Computed values

(101) surface of α-cristobalite SiO₂ with 4.9 Q³ silanols/nm², loss peak (mostly the Si-O stretch of O bonded to two Si) in the infrared difference spectrum (after less before, reacting groups only, field normal to the surface, 20 cm-1 line width) of the step O-SiH3* + H2O → O-SiH2(OH)* + H2 (earlier: SiH3(NiPr2) binds at O-H and loses NiPr2 as HNiPr2), 1.6 nm² cell
functional: r2SCAN+rVV10
remark: not checked against measurements; the product may have lower forms
integrated IR intensity of a single line as high as the loss peak, per cell: 180 km/mol